Calculated properties

crystal	case	functional	remark	result
gaseous HfF3	10 Pa partial pressure, N2 buffer gas at 100 Pa	unimolecular rate theory on PBE0-D3(BJ)	the same calculation in ωB97M-V missed its lab check on main-group rates	lg(k_upper / s⁻¹) at 100 °C, one-step unimolecular decomposition, sum over channels -75.6; lg(k_upper / s⁻¹) at 200 °C, one-step unimolecular decomposition, sum over channels -56.8; lg(k_upper / s⁻¹) at 300 °C, one-step unimolecular decomposition, sum over channels -44.6; lg(k_upper / s⁻¹) at 400 °C, one-step unimolecular decomposition, sum over channels -36.1
gaseous AlCl3	10 Pa in 100 Pa of N2	unimolecular rate theory on CCSD(T)//PBE0-D3(BJ)	the same calculation in ωB97M-V missed its lab check on main-group rates; faster routes may be missing	lg(k_upper / s⁻¹) at 100 °C, one-step unimolecular decomposition, sum over channels -55.0; lg(k_upper / s⁻¹) at 200 °C, one-step unimolecular decomposition, sum over channels -39.3; lg(k_upper / s⁻¹) at 300 °C, one-step unimolecular decomposition, sum over channels -29.6; lg(k_upper / s⁻¹) at 400 °C, one-step unimolecular decomposition, sum over channels -23.4
gaseous BH2OC(CH3)(CHC(CH3)(O))	10 Pa in 100 Pa of N2	unimolecular rate theory on ωB97M-V//PBE0-D3(BJ)	this method missed its lab check on main-group rates; faster routes may be missing	lg(k_upper / s⁻¹) at 100 °C, one-step unimolecular decomposition, sum over channels -18.0; lg(k_upper / s⁻¹) at 200 °C, one-step unimolecular decomposition, sum over channels -10.7; lg(k_upper / s⁻¹) at 300 °C, one-step unimolecular decomposition, sum over channels -5.9; lg(k_upper / s⁻¹) at 400 °C, one-step unimolecular decomposition, sum over channels -2.5; lower-limit temperature for total one-step unimolecular decomposition at 0.01 s⁻¹ 420 °C
gaseous AlH2Cp	10 Pa partial pressure, N2 buffer gas at 100 Pa	unimolecular rate theory on r²SCAN-D4//PBE0-D3(BJ)	the same calculation in ωB97M-V missed its lab check on main-group rates	lg(k_upper / s⁻¹) at 100 °C, one-step unimolecular decomposition, sum over channels -15.3; lg(k_upper / s⁻¹) at 200 °C, one-step unimolecular decomposition, sum over channels -9.3; lg(k_upper / s⁻¹) at 300 °C, one-step unimolecular decomposition, sum over channels -5.4; lg(k_upper / s⁻¹) at 400 °C, one-step unimolecular decomposition, sum over channels -2.7; lower-limit temperature for total one-step unimolecular decomposition at 0.01 s⁻¹ 430 °C